First-principles data

| Formula | Symmetry | System | Functional | Formation enthalpy [eV per atom] |
|---|---|---|---|---|
| Lu₂Te₃ | R3̄c, rhombohedral | - | r2SCAN+rVV10 | -1.51 |
| CuCd₂InSe₄ | I4̄2m, tetragonal | - | r2SCAN | -0.65 |
| CaO₆ | Fddd, orthorhombic | - | r2SCAN | -0.75 |
| Cr₃CP | Cmcm, orthorhombic | spin-restricted | r2SCAN | -0.09 |
| MgMnSnSe₄ | Imma, orthorhombic | - | r2SCAN | -0.85 |
| RhIrIn₂ | Fm3̄m, cubic | - | r2SCAN | -0.33 |
| AlICl₆ | C2/m, monoclinic | - | r2SCAN+D4 | -1.06 |
| K₂Ca₂OTe₂ | I4/mmm, tetragonal | - | r2SCAN+rVV10 | -1.98 |